formula; space group; method; result
C11H12ClFN2O2; P-1; r2SCAN+rVV10; "nearest neighbours (H–N) 1.01 Å; nearest neighbours (C–H) 1.08 Å; nearest neighbours (C–O) 1.22 Å; nearest neighbours (C–F) 1.35 Å; nearest neighbours (C–N) 1.35 Å; nearest neighbours (C–C) 1.38 Å"
Al2Pd2MgCa; P-3m1; r2SCAN meta-GGA; "nearest neighbours (Pd–Al) 2.54 Å; nearest neighbours (Mg–Pd) 2.84 Å; nearest neighbours (Ca–Al) 3.32 Å"
CaNiPN; P4/nmm; r2SCAN meta-GGA; "nearest neighbours (P–N) 1.64 Å; nearest neighbours (Ni–P) 2.22 Å; nearest neighbours (Ca–N) 2.37 Å"
Pt5PdCr2; Pbam; r2SCAN meta-GGA; "nearest neighbours (Cr–Pt) 2.75 Å; nearest neighbours (Pd–Pt) 2.75 Å; nearest neighbours (Pt–Pt) 2.75 Å"
In5Pt2La; Immm; r2SCAN meta-GGA; "nearest neighbours (Pt–In) 2.68 Å; nearest neighbours (La–Pt) 3.31 Å"
AlAgLa2; Pmm2; r2SCAN meta-GGA; "nearest neighbours (Ag–Al) 3.09 Å; nearest neighbours (La–Ag) 3.18 Å; nearest neighbours (La–Al) 3.25 Å"
Bi3Zn2Sr2; C2/m; r2SCAN+rVV10; "nearest neighbours (Zn–Bi) 2.78 Å; nearest neighbours (Sr–Bi) 3.32 Å"
K4Mn2O7; C2/m; r2SCAN+U; "nearest neighbours (Mn–O) 1.66 Å; nearest neighbours (K–O) 2.56 Å"
Pd2Ba5; C2/c; r2SCAN meta-GGA; nearest neighbours (Ba–Pd) 3.19 Å
P2I2O9; Cc; r2SCAN meta-GGA; "nearest neighbours (P–O) 1.53 Å; nearest neighbours (I–O) 1.73 Å"
FeRbBr3; P-1; r2SCAN+U+rVV10; "nearest neighbours (Fe–Br) 2.43 Å; nearest neighbours (Rb–Br) 3.40 Å"
BiAgPd14; P4/mmm; r2SCAN meta-GGA; "nearest neighbours (Pd–Pd) 2.76 Å; nearest neighbours (Pd–Ag) 2.80 Å; nearest neighbours (Pd–Bi) 2.80 Å"